With PBE, we obtain for ZnCuLaP2 in P3m1 a density ρ of 5.61 g/cc and a cohesion energy of 3.97 eV atom⁻¹.
With PBE, we obtain for Pb3TiZr4 in Cmcm an E_f of -0.18 eV atom⁻¹.
With PBEsol, we obtain for GeNb2O7 in C2/c a density ρ of 5.56 g/cc.
With PBEsol+DMFT at 600 K, paramagnetic, we obtain for CoSrCl4 in I4_1/a (double counting: following, kelvin: 600) a largest long-time local moment (z component, paramagnetic DMFT) of 2.9 μB and a maximum instantaneous local moment along a single axis (DMFT) of 2.90 μB.
Calculations on BeCO3 in Pma2 (start: r²SCAN) with G₀W₀@r2SCAN yield a smallest direct quasiparticle gap from G0W0 on top of r2SCAN of 10.21 eV and a minimum direct gap minus fundamental gap from G0W0 on top of r2SCAN of 0.24 eV.
Calculations on BaBeO4H4 in P4bm with r2SCAN+rVV10 yield an E_f of -1.90 eV atom⁻¹.
Calculations on Ti2Sb in Cmce with PBE yield an E_f of -0.48 eV atom⁻¹.
Experimentally, Os4CeP12 (Im-3) has an optical gap of 0.3 eV (filled skutterudite, optical). Calculations on filled skutterudite Os4CeP12 with HSE06 yield a theoretical energy band gap of 0.72 eV.
With r²SCAN, we obtain for PbMgGd in I4/mmm a density ρ of 8.00 g/cc, a cohesion energy of 3.39 eV atom⁻¹ and a density of states at the Fermi energy of 0.328 per eV per atom.
With r²SCAN, we obtain for AcPt2Ge2 in I4/mmm a density ρ of 12.23 g/cc, an energy relative to the most stable decomposition products of 51 meV/atom, a cohesion energy of 5.48 eV atom⁻¹ and a density of states at the Fermi energy of 0.37 per eV per atom.
With r2SCAN+rVV10, we obtain for Cs2PaO2F5 in C2/c a theoretical energy band gap of 3.02 eV.
With HSE06+D3, we obtain for tetragonal Ruddlesden-Popper Hf2Sr3O7 a total magnetic moment per atom of 0.00 μ_B/atom.